Computed values

HISS gives a V_O complex with 2 N replacing 2 neighboring O, near the a-Al2O3/a-InGaZnO4 interface (within non-crystalline Al2O3, 5.1 Å from interface no. 1) (remark: one site in one model; a metastable level in HSE06; the glass itself may hold the carrier; the defect moves or rebonds away from this site; includes a wider rearrangement of the stack; the same calculation in HSE06 missed its lab check) a (+2/+1) charge transition level above the VBM of amorphous InGaZnO4 of 3.09 eV.
TASK predicts that S-decorated O vacancy near the interface of amorphous SiO2 on amorphous InGaZnO4 (interface model 2) (within non-crystalline InGaZnO4, 0.5 Å from interface no. 2) (remark: one site in one model; one charge is only metastable; the glass itself may hold the carrier; the same calculation in HSE06 missed its lab check) has a (+1/0) charge transition level above the VBM of amorphous InGaZnO4 of -0.31 eV.